Simulation summary

compound & symmetry & system & functional & remark & conduction-band effective mass [m0] \\
\hline
tellurite (TeO$_{2}$) & - & -1.5% biaxial strain in the (001) plane & rev-vdW-DF2 & - & 0.48 \\
C$_{16}$H$_{8}$O$_{3}$ & P2$_{1}$2$_{1}$2$_{1}$ & - & HSE06+D3(BJ) & - & 2.12 \\
AuNaSr$_{2}$O$_{4}$ & P4/mmm & - & hybrid DFT (HSE06) & - & 0.62 \\
α-PbO2-type MgH$_{2}$ & - & -0.8% uniaxial strain along [010] & r²SCAN+D4 & - & 0.53 \\
AlGa4NP4 & P1 & -2.4% biaxial strain in the (001) plane, other dimensions held & AK13 & doubtful & 0.45 \\
Dy$_{2}$Si$_{2}$O$_{7}$ & C2/m & - & HSE12 & - & 0.50 \\
Rb2LiAlH6 & Fm-3m & - & DFT (r2SCAN) & - & 0.46 \\
Zr$_{6}$Ag$_{7}$F$_{31}$ & R$\bar{3}$ & -0.5% uniaxial strain along [11-20] & DFT (PBEsol) & - & 0.68 \\
C$_{2}$H$_{8}$CdI$_{2}$N$_{4}$Se$_{2}$ & P2$_{1}$/c & on the lattice of C2H8CdI2N4S2 & SG4 & - & 0.71 \\
C$_{8}$H$_{2}$F$_{4}$Se$_{4}$ & C2/m & at 4.5 GPa & HSE06+D3 & - & 1.62 \\
Zn2OCl2 & Fddd & +1.5% uniaxial strain along [001], other dimensions held & DFT-LDA & - & 0.30 \\
Al2Ga2S5Se & C2 & +1.5% biaxial strain in the (001) plane, other dimensions held & DFT (PBEsol) & - & 0.11 \\